DFT results

Compound  Symmetry  Case  Functional  Remark  Result
Si  -  Au on a lattice site, charge 0, spin 1/2, about C1 symmetry, nucleus: Si with 4 Si at 2.35 to 2.36 Å, 5.96 Å from the atom with the most spin  r2SCAN on HSE06 geometries  not the lowest state that a search found; the ground state is unsure  N↑ − N↓ in the atom's Voronoi cell 0.030 electrons
β-Si3N4  P63/m  Pt on Si's site, charge -1, spin 1/2, about C1 symmetry, nucleus: Si with 4 N at 1.66 to 1.75 Å, 3.18 Å from the atom with the most spin, mean of 2 alike  r2SCAN on HSE06 geometries  -  N↑ − N↓ in the atom's Voronoi cell 0.009 electrons
HfO2  Pca21  N on O's site, charge 0, spin 1/2, on the O site with 3 Hf at a mean 2.10 Å, about C1 symmetry, nucleus: Hf with 1 N at 2.10 Å and 6 O at 2.11 to 2.24 Å, 2.1 Å from the atom with the most spin  HSE06  the electron may be partly the host's own  N↑ − N↓ in the atom's Voronoi cell -0.002 electrons; s-projected spin magnetization within the atom's PAW sphere -0.001 electrons; integrated p spin density inside the atomic PAW sphere -0.001 electrons; d-orbital spin population in the atom's PAW sphere -0.004 electrons
α-quartz SiO2  P3_221  N–As defect pair (N_O–As_Si), charge -1, spin 1/2, about C1 symmetry, nucleus: O with 1 Si at 1.60 Å and 1 As at 1.95 Å, 1.95 Å from the atom with the most spin  r2SCAN on HSE06 geometries  this charge is never the stable one  N↑ − N↓ in the atom's Voronoi cell 0.230 electrons
4H-SiC  -  O–B defect pair (O_i–B_C), 4H polytype, charge +2, spin 1/2, on the quasi-cubic site of C, about Cs symmetry, nucleus: Si with 3 C at 1.84 to 1.86 Å and 1 B at 1.96 Å, 1.96 Å from the atom with the most spin, mean of 2 alike  DD-PBE0 on HSE06 geometries  -  N↑ − N↓ in the atom's Voronoi cell 0.087 electrons
monoclinic ZrO2  P2_1/c  Cu incorporated on the Zr sublattice, charge +2, spin 3/2, about C1 symmetry, nucleus: Cu with 4 O at 1.80 to 1.84 Å, part of the defect, 1.84 Å from the atom with the most spin  r2SCAN on HSE06 geometries  a lower, rearranged state exists; the ground state is unsure  N↑ − N↓ in the atom's Voronoi cell 0.038 electrons
zinc-blende SiGe  F-43m  vacancy of Ge, an ordered alloy, charge -2, spin 1, about D2d symmetry, nucleus: Ge with 4 Si at 2.41 to 2.51 Å, 2.51 Å from the atom with the most spin, mean of 4 alike  DD-PBE0 on HSE06 geometries  a lower, rearranged state exists; the state is in doubt  N↑ − N↓ in the atom's Voronoi cell 0.061 electrons